Task: estimate the DFT (LDA) result for polar orthorhombic (Pca21) HfO2 with La on 6.25% of the cation sites and compensating vacancies on 1.56% of the O sites, with the dopants filling adjacent cation planes in turn, normal to the polar phase's b axis (Hf30La2O63 supercell, cell shape and volume relaxed to zero stress).
Answer: mean static relative permittivity at constant strain 22.7, static k value along the long a-axis at fixed strain 20.1, static relative permittivity ε_r along the b axis at constant strain 24.3 and static dielectric tensor component ε_33 at fixed strain, with 3 along the polar axis c 23.8

Task: estimate the DFT (r2SCAN) result for monoclinic HfO2 (P21/c) alloyed with Y and Mo at 12.5% and 6.25% of the metal sites, respectively (stress-free, Hf26Y4Mo2O64 SQS supercell, one configuration).
Answer: mean static relative permittivity at constant strain 19.6, minimum principal value of the static relative permittivity tensor at fixed strain 15.4, intermediate principal clamped static permittivity ε^S 20.6 and largest principal static relative permittivity ε^S 22.7

Task: estimate the r2SCAN+rVV10 result for tetragonal (P42/nmc) Hf0.5Zr0.5O2 with Mg on 3.12% of the cation sites and Ta on 6.25% of the cation sites (stress-free, one quasi-random Zr15Hf14Ta2MgO64 cell) (remark: this method missed its lab check; the tetragonal cell is distorted, and is tetragonal only on average; functionals disagree widely; the atoms moved further after the cell was relaxed, which leaves some stress).
Answer: mean static relative permittivity at constant strain 45.6, minimum principal value of the static relative permittivity tensor at fixed strain 18.9, intermediate principal clamped static permittivity ε^S 47.8 and largest principal static relative permittivity ε^S 70.1

Task: estimate the r2SCAN+rVV10 with PBEsol's Born charges and ε∞ result for a (001) superlattice of perovskite BaTiO3 and BaSnO3 (2 and 2 cation planes in turn, stress-free, space group Amm2, pseudocubic axes a ≤ b, single domain at 0 K and fixed strain) (remark: this method missed its lab check).
Answer: mean static dielectric constant ε_0 24.2, out-of-plane static relative permittivity 28.3, zero-frequency relative permittivity along a 22.2, static permittivity in the b direction 22.2 and static dielectric constant along c 28.3

Q: What does DFT (LDA) give for GdScO3 perovskite (single-domain Pnma film, (110) epitaxy, isotropic in-plane strain -2%, pseudocubic b ≥ a, lattice vectors held fixed, 0 K) (remark: not checked against measurements)?
A: The mean static dielectric constant ε_0 is 24.1, the out-of-plane static dielectric constant is 21.7, the zero-frequency relative permittivity along a is 23.8, the static permittivity in the b direction is 23.8 and the static dielectric constant along c is 24.8.

Task: estimate the DFT (LDA) result for monoclinic HfO2 (P21/c) alloyed with Al and Mo at 12.5% and 6.25% of the metal sites, respectively (stress-free, Hf26Al4Mo2O64 SQS supercell, one configuration).
Answer: mean static relative permittivity at constant strain 21.5, minimum principal value of the static relative permittivity tensor at fixed strain 15.2, intermediate principal clamped static permittivity ε^S 19.5 and largest principal static relative permittivity ε^S 29.7

Q: What does r2SCAN+rVV10 with PBEsol's Born charges and ε∞ give for anatase TiO2 with 1 Be for Ti and 1 W for Ti in 16 formula units (lowest arrangement found, stress-free, space group P1, the ideal anatase cell's axes a ≤ b, single domain at 0 K and fixed strain) (remark: this method missed its lab check; the cell is polar, so this may be a frozen ferroelectric's response)?
A: The mean static dielectric constant ε_0 is 44.0, the zero-frequency relative permittivity along a is 52.2, the static permittivity in the b direction is 54.8 and the static dielectric constant along c is 24.9.

Task: estimate the DFT (r2SCAN) result for polar orthorhombic (Pca21) HfO2 with Ho on 18.8% of the cation sites and compensating vacancies on 4.69% of the O sites (stress-free, one quasi-random Hf26Ho6O61 cell) (remark: the polar phase is strongly distorted).
Answer: mean static relative permittivity at constant strain 24.8, static k value along the long a-axis at fixed strain 21.1, static relative permittivity ε_r along the b axis at constant strain 24.3 and static dielectric tensor component ε_33 at fixed strain, with 3 along the polar axis c 28.9